Computed values

Crystal	Space group	Case	Method	Computed E_gap [eV]	measured
zinc-blende GaAs	F-43m	+0.75% shear strain between [110] and [001]	HSE06@PBE	1.10	unstrained GaAs (cubic, F-43m): band gap 1.4 eV (298 K)